DFT results

| Crystal | System | Method | Minimum O–Hf bond length [Å] | Maximum O–Hf bond length [Å] | d(O–Hf_ads) [Å] |
|---|---|---|---|---|---|
| pristine (-111) facet of m-HfO2 | surface O atom (bonded to 2 Hf, and to Hf of the adsorbate; 0.1 Å above the adsorbate-free surface's top heavy atom) beside intact adsorbed HfCp(NMe2)3, adsorption density 0.76 nm⁻² | r2SCAN+rVV10 | 2.06 | 2.18 | 2.16 |